GGA-PBEsol predicts that Ce-doped antipolar orthorhombic Pbca HfO2 with 6.25% of the cation sites occupied by Ce (polar-phase (001) in-plane lattice, ε∥ = +2%, this phase in its lowest-energy epitaxial orientation, single quasirandom Hf30Ce2O64 supercell) (remark: not checked against measurements) has a shortest edge of the pseudocubic cell of 4.943 Å, a middle edge of the pseudocubic cell of 5.146 Å and a longest edge of the pseudocubic cell of 5.352 Å. r2SCAN+rVV10 predicts that non-polar orthorhombic (Pbcn) HfO2 with Zr on 25% of the cation sites, with the dopants filling adjacent cation planes in turn, normal to the polar phase's b axis (unstrained Hf24Zr8O64 supercell) has a shortest edge of the pseudocubic cell of 4.924 Å, a middle edge of the pseudocubic cell of 5.206 Å and a longest edge of the pseudocubic cell of 5.708 Å. LDA predicts that tetragonal (P42/nmc) HfO2 with Sn on 25% of the cation sites (stress-free, one quasi-random Hf24Sn8O64 cell) (remark: not checked against measurements; the tetragonal cell is distorted, and is tetragonal only on average) has a shortest edge of the pseudocubic cell of 5.012 Å, a middle edge of the pseudocubic cell of 5.032 Å and a longest edge of the pseudocubic cell of 5.191 Å. r2SCAN+rVV10 predicts that monoclinic (P21/c) ZrO2 with Zn on 3.12% of the cation sites and Mo on 3.12% of the cation sites (stress-free, one quasi-random Zr30ZnMoO64 cell) (remark: not checked against measurements) has a shortest edge of the pseudocubic cell of 5.116 Å, a middle edge of the pseudocubic cell of 5.220 Å and a longest edge of the pseudocubic cell of 5.280 Å. GGA-PBEsol gives Te-doped antipolar orthorhombic Pbca Hf0.5Zr0.5O2 with 12.5% of the cation sites occupied by Te (fully relaxed Hf14Zr14Te4O64 supercell, one special quasi-random structure) (remark: not checked against measurements) a shortest edge of the pseudocubic cell of 5.046 Å, a middle edge of the pseudocubic cell of 5.094 Å and a longest edge of the pseudocubic cell of 5.267 Å. r2SCAN+rVV10 gives monoclinic ZrO2, space group P21/c, doped with dysprosium (12.5% of cation sites) and containing 3.12% compensating oxygen vacancies (fully relaxed Zr28Dy4O62 supercell, one special quasi-random structure) (remark: not checked against measurements) a shortest edge of the pseudocubic cell of 5.179 Å, a middle edge of the pseudocubic cell of 5.242 Å and a longest edge of the pseudocubic cell of 5.330 Å. GGA-PBEsol predicts that monoclinic HfO2, space group P21/c, doped with magnesium (6.25% of cation sites) and containing 3.12% compensating oxygen vacancies (polar-phase (001) in-plane lattice, ε∥ = +2%, this phase in its lowest-energy epitaxial orientation, single quasirandom Hf30Mg2O62 supercell) (remark: not checked against measurements) has a shortest edge of the pseudocubic cell of 5.107 Å, a middle edge of the pseudocubic cell of 5.123 Å and a longest edge of the pseudocubic cell of 5.307 Å. GGA-PBEsol gives centrosymmetric orthorhombic (Pbcn) HfO2 with Bi dopants on 12.5% of the metal sites and dopant-compensating vacancies on 3.12% of the O sites (fully relaxed Hf28Bi4O62 supercell, one special quasi-random structure) (remark: not checked against measurements) a shortest edge of the pseudocubic cell of 4.966 Å, a middle edge of the pseudocubic cell of 5.229 Å and a longest edge of the pseudocubic cell of 5.704 Å. r2SCAN+rVV10 predicts that ZrO2:Ge (6.25 cat%) in the monoclinic P21/c phase (polar-phase (111) in-plane lattice, ε∥ = -1%, this phase in its lowest-energy epitaxial orientation, single quasirandom Zr30Ge2O64 supercell) (remark: not checked against measurements; the monoclinic phase is strongly distorted) has a shortest edge of the pseudocubic cell of 5.064 Å, a middle edge of the pseudocubic cell of 5.162 Å and a longest edge of the pseudocubic cell of 5.377 Å. r²SCAN gives the antipolar Pbca phase of Hf0.5Zr0.5O2 with Ca substituted on 3.12% of the cation sites and 1.56% of the O sites vacant for charge compensation (polar-phase (111) in-plane lattice, ε∥ = -1%, this phase in its lowest-energy epitaxial orientation, single quasirandom Zr16Hf15CaO63 supercell) (remark: not checked against measurements) a shortest edge of the pseudocubic cell of 5.022 Å, a middle edge of the pseudocubic cell of 5.085 Å and a longest edge of the pseudocubic cell of 5.243 Å. r2SCAN+rVV10 gives monoclinic HfO2, space group P21/c, doped with scandium (6.25% of cation sites) and containing 1.56% compensating oxygen vacancies (polar-phase (111) in-plane lattice, ε∥ = +2%, this phase in its lowest-energy epitaxial orientation, single quasirandom Hf30Sc2O63 supercell) (remark: not checked against measurements) a shortest edge of the pseudocubic cell of 4.938 Å, a middle edge of the pseudocubic cell of 5.098 Å and a longest edge of the pseudocubic cell of 5.292 Å. r2SCAN+rVV10 predicts that tetragonal (P42/nmc) ZrO2 with Ta on 6.25% of the cation sites and N on 3.12% of the anion sites (stress-free, one quasi-random Zr30Ta2O62N2 cell) (remark: not checked against measurements) has a shortest edge of the pseudocubic cell of 5.080 Å, a middle edge of the pseudocubic cell of 5.081 Å and a longest edge of the pseudocubic cell of 5.213 Å.